GGA-PBEsol predicts that ruthenium replacing titanium (Ru_Ti) in Heusler TiCu2Al (sublattice concentration 1/8) has a density of electronic states g(E) within roughly 0.4 eV on either side of the Fermi level of 0.531 states/eV per atom.

GGA-PBEsol predicts that a (11-20)-oriented TiNbMo4Ru2 surface in R-3m, no. 166 (t_film = 8.8 Å) has a density of electronic states g(E) within roughly 0.2 eV on either side of the Fermi level of 0.960 states/eV per atom.

r²SCAN+rVV10 predicts that Sr2MnGe2OS6 in P-421m, no. 113 (remark: not the ground state) has a highest spin moment of any atom of 4.321 μ_B.

Experimentally, GeO2 (rutile, P42/mnm) has a band gap of 4.68 eV. LDA predicts that GeO2 in Pnma has a computed smallest direct gap of 3.140 eV.